optB88-vdW//rev-vdW-DF2 predicts that NH2NH adsorbed on Ru(0001) precovered with 2.0 CH2CHCHCH2 per nm² (1.02 nm² cell) (remark: the same calculation in rev-vdW-DF2 missed its lab check on clean surfaces) has a ΔE_f [NH3(g)/H2(g) reference] of 0.48 eV and an adsorption energy penalty vs. the clean surface (positive = weaker binding) of 0.40 eV.
rev-vdW-DF2 predicts that CH2CH2OH* on hfac-precovered Ir(111) (1.9 hfac/nm²) (1.61 nm² cell, hfac: hexafluoroacetylacetonate) (remark: this method missed its lab check on clean surfaces) has a formation energy E_f with respect to gaseous CH4, H2O and H2 of 1.08 eV.